HSE06 hybrid DFT predicts that MgAu(SeO3)2 (C2/m, No. 12) has a sizes of the largest moments within atomic spheres (Au) of 0.51 μB. HSE06 hybrid DFT predicts that RbHg3Br7 (C2/m) has a calculated band gap of 2.74 eV. r2SCAN meta-GGA gives YPd5Ag2 (I4/mmm) a volume of 16.6 Å³/atom. r²SCAN+U predicts that Ca3Ti5O12 (C2/c, No. 15) has a shear modulus of 59.6 GPa, a Young's modulus of 154 GPa, a Poisson ratio of 0.29, a density of 3.67 g/cm³, a hydrostatic bulk modulus of 123 GPa and a universal anisotropy index of 0.10. r2SCAN meta-GGA predicts that Sc12Ni6Te (Im-3) has an electrons outside the atoms per formula unit of 0.81. r2SCAN meta-GGA predicts that Mn2Ga5 (P4/mbm, No. 127) has a width of hyperbolic range of 0.00 eV and a mean interband ε2 from 800 to 2500 nm of 55. r2SCAN meta-GGA predicts that Sc12Cu5Bi (Immm) has a nearest neighbours (Cu–Cu) of 2.37 Å, a nearest neighbours (Sc–Cu) of 2.54 Å and a nearest neighbours (Sc–Bi) of 3.18 Å. r2SCAN meta-GGA predicts that CaMn2AsN (Cmcm) has a mean Bader charge (Ca) of 1.47 e, a mean Bader charge (Mn) of 0.83 e, a mean Bader charge (As) of -1.44 e and a mean Bader charge (N) of -1.70 e. r²SCAN+rVV10 shifted to the HSE06 gap gives KLi2AcSb2 (P-3m1, No. 164) a calculated onset above band gap of 0.56 eV, an onset of direct absorption at 10 per μm of 1.98 eV, a direct absorption at 589 nm of 29 per μm and an efficiency of an ideal solar cell 0.5 μm thick by direct absorption of 16.9 %. r²SCAN+U gives NaNi(CO3)2 (R-3, No. 148) a mean Bader basin volume (Na) of 8.1 Å³, a mean Bader basin volume (Ni) of 8.3 Å³, a mean Bader basin volume (C) of 3.0 Å³ and a mean Bader basin volume (O) of 13.4 Å³. r2SCAN meta-GGA predicts that LiLuSn (P6_3mc, No. 186) has a volume of 21.8 Å³/atom. r2SCAN meta-GGA predicts that CeNiRu2B2 (Cmmm, No. 65) has a unscreened plasma energy of free electrons of 3.39 eV, a least unscreened plasma energy over polarisations of 2.94 eV, a lowest plasmon of 13.22 eV, a sunlight absorbed by an opaque piece of 43 %, a daylight through a 10 nm film of 18 % and a width of hyperbolic range of 0.00 eV.